First-principles data

| Formula | Space group | Case | Functional | Specific surface energy [J m-2] |
|---|---|---|---|---|
| BaBi2O6 | Fddd | (010) surface, 6.1 Å film | r2SCAN+rVV10 | 0.92 |
| (010) Mo3Ti surface | Cmmm | slab thickness = 9.0 Å | r2SCAN+SOC | 2.74 |
| SrMg4Ga2 | Cmmm | (100) surface, 9.0 Å film | r2SCAN | 0.89 |
| (11-20) ordered ZnS0.4Se0.2Te0.4 surface | R3m | slab thickness = 4.0 Å | r2SCAN | 0.24 |